DFT results

Crystal	Symmetry	Case	Theory	Curie temperature from linear-response exchange parameters [K]
LiCo<sub>3</sub>Rh<sub>4</sub>	P4/mmm, #123	transition: Curie	r2SCAN linear response, Monte Carlo	1120